First-principles data

We ran r2SCAN on the Ni(Mn) defect (site 1 of 2) in RuMn3S6 in R-3 (1 in 9) (remark: not the ground state) and found that its substitutional energy is 1.26 eV.

When Pb substituting for As (site 1 of 2) in TaNbAsP in Cc (1 in 8) is calculated with r2SCAN+SOC (remark: doubtful: it includes the strain energy of another functional's geometry), the substitutional energy is 3.36 eV.

When the Zn(Si) defect in Si-III (1 in 64) is calculated with r2SCAN+SOC (remark: doubtful: it includes the strain energy of another functional's geometry), the substitutional energy is 1.02 eV.

We ran SevenNet-l3i5 (machine-learned potential) on the Hf(Mg) defect in wurtzite MgSe in P6_3mc (1 in 24) and found that its substitutional energy is 0.78 eV.

When the Pb(Au) defect in K3Au3As2 in R-3m (1 in 12) is calculated with TM (remark: doubtful: it includes the strain energy of another functional's geometry), the substitutional energy is 1.54 eV.

When In substituting for Pd in Rh7Pd in Fm-3m (1 in 4) is calculated with MS-B86bl (remark: doubtful: it includes the strain energy of another functional's geometry), the substitutional energy is -0.66 eV.

When Au substituting for Ni (3-fold site) in Ti4NbNi3Ge4 in Pm (1 in 6) is calculated with vdW-DF-cx (remark: doubtful: it includes the strain energy of another functional's geometry), the substitutional energy is 0.53 eV.

We ran PBEsol on the S(O) defect (site 1 of 9) in TiO in Pm (1 in 18) and found that its substitutional energy is 4.63 eV.

When Cd substituting for Ag (next to 12 Ag) in Ag3Cu2 in P4/mmm (1 in 24) is calculated with r2SCAN+rVV10, the substitutional energy is -0.26 eV.

We ran r2SCAN on Zn substituting for Al (site 1 of 3) in GaAlPSb in Pm (1 in 12) and found that its substitutional energy is 0.66 eV.

When the Cd(Al) defect (12-fold site) in CaRhAl5 in P4/mmm (1 in 20) is calculated with SOGGA11, the substitutional energy is 0.28 eV.

We ran PBEsol on Co substituting for Mn (site 2 of 3) in Mn4CrO8 in C2/m (1 in 8) (remark: not the ground state) and found that its substitutional energy is 1.35 eV.

When the Ga(In) defect (site 1 of 3) in In2S3 in I4_1/amd (1 in 16) is calculated with vdW-DF3-opt2 (remark: doubtful: it includes the strain energy of another functional's geometry), the substitutional energy is 0.11 eV.

We ran AM05 on the Ga(Zr) defect in Co2ZrSi2 in I4/mmm (1 in 5) (remark: doubtful: it includes the strain energy of another functional's geometry) and found that its substitutional energy is 4.29 eV.

We ran PBEsol on the Sr(Ca) defect in CaCu3S3 in R-3 (1 in 8) and found that its substitutional energy is 0.14 eV.

When the C(N) defect (next to 1 Hf, 4 Nb and 1 Ti) in HfTi2NbN4 in P4mm (1 in 16) is calculated with PBEsol (remark: doubtful), the substitutional energy is 1.22 eV.